LDA predicts that a sheet of PbIBr (remark: doubtful: the cell and its end members may not have kept one structure) has an enthalpy of mixing from the two-dimensional end members PbI2 and PbBr2 of the same structure type of 2.725 meV atom⁻¹.